DFT results

phi-AgIn2 (I4/mcm) was studied in DFT-r2SCAN (remark: without LO-TO splitting), where its highest optical phonon frequency at Γ equals 162 cm-1.

Within PET-OMAD-S (machine-learned potential), BaCu$_{4}$As$_{2}$ (Cmmm) (P = 5 GPa) (remark: without LO-TO splitting) is found to have a highest optical phonon frequency at Γ of 274 cm-1.

ScAl$_{2}$CNO (R-3m) (under uniaxial strain of +1.5% in the [11-20] direction) was studied in DFT-PBEsol (remark: without LO-TO splitting), where its highest optical phonon frequency at Γ equals 747 cm-1.

Within DFT-HSE06, ZrRhPdCu (Pmmm) (using the ZrRhPdAu cell parameters) (remark: without LO-TO splitting) is found to have a highest optical phonon frequency at Γ of 180 cm-1.